First-principles data

1. PdAl₂ (#225), Li_Pd defect, 1/8 substitution: DFT (PBEsol) substitution energy 2.56 eV
2. Ta₃V₂CN₄ (#187), Zr_Ta defect (site 1 of 2), 1/12 substitution: BEEF-vdW (remark: doubtful: it includes the strain energy of another functional's geometry) substitution energy 0.19 eV
3. Zr6C2N (P-31m), Ti substituting for Zr, 1 in 18: HSE06 hybrid DFT (remark: doubtful: the cells may differ in a second way, such as a distortion that only some of them made, so their differences needn't come from the stated change) substitution energy 0.09 eV
4. Cu₅ZnO₈ (#119), Li_Cu defect (4-fold site), 1/10 substitution: HSE06 hybrid DFT (remark: doubtful: it includes the strain energy of another functional's geometry) substitution energy -1.04 eV
5. Hf₂Mn₃Ga (#166), Zr_Hf defect, 1/8 substitution: r2SCAN meta-GGA substitution energy 0.08 eV
6. B₅N₄P (#44), Si_N defect (site 2 of 2), 1/20 substitution: r2SCAN meta-GGA substitution energy 7.78 eV
7. Sr₂MnGe₂O₇ melilite, S_O defect (site 2 of 3), 1/28 substitution: DFT (PBEsol) substitution energy 2.10 eV
8. ZrWN₂ (#187), Bi_Zr defect, 1/8 substitution: r2SCAN meta-GGA substitution energy 8.17 eV
9. Ag₂BiInS₄ (#31), Sn_In defect, 1/4 substitution: r2SCAN+rVV10 (remark: doubtful: it includes the strain energy of another functional's geometry) substitution energy 1.30 eV
10. CaSnO3 (R-3), Pd substituting for Ca, 1 in 6: r2SCAN+D3(BJ) (remark: doubtful: it includes the strain energy of another functional's geometry) substitution energy 7.02 eV
11. Nb₃Al₂C (#213), Co_Nb defect, 1/12 substitution: DFT (PBEsol) substitution energy 1.59 eV
12. MoRh₂ (#62), Fe_Rh defect (site 1 of 2), 1/16 substitution: r2SCAN meta-GGA substitution energy 1.25 eV